DFT results

Mg on Hf's site next to Y on Hf's site in HfZrO4 [Pc] (polar orthorhombic phase, Hf and Zr in alternate (001) planes, charge -1) was studied in DFT (r2SCAN) (remark: such values missed their lab check), where its initial-state shift in O 1s core-electron binding energy (ΔCEBE) from its perfect-crystal value, for a single atom 2.9 Å from the defect center equals 2.36 eV, its O 1s binding energy shift from the defect-free crystal in the initial-state approximation, for one atom 3.1 Å from the defect centre (lower value of 2 site types at this distance) equals -0.37 eV, its initial-state O 1s core-level binding energy shift relative to the pristine crystal for an atom 3.1 Å from the defect center (higher value of 2 inequivalent site types at that distance) equals -0.22 eV, its initial-state shift in O 1s core-electron binding energy (ΔCEBE) from its perfect-crystal value, for a single atom 3.7 Å from the defect center equals -0.09 eV, its initial-state shift in O 1s core-electron binding energy (ΔCEBE) from its perfect-crystal value, for a single atom 3.8 Å from the defect center equals -0.48 eV and its O 1s binding energy shift from the defect-free crystal in the initial-state approximation, for one atom 3.9 Å from the defect centre (lower value of 2 site types at this distance) equals -0.43 eV.